Compound, Symmetry, Case, Functional, Result
AlCuRu, "Fmmm, orthorhombic", "neutral Ru on the Al site, 24-atom host supercell, chemical potentials taken from the elemental phases", DFT-PBE, energy of formation 1.02 eV
NbTiSiGe(010), "Cm, monoclinic", 5.4-Å-thick slab, DFT-PBE, computed band-gap energy 0.00 eV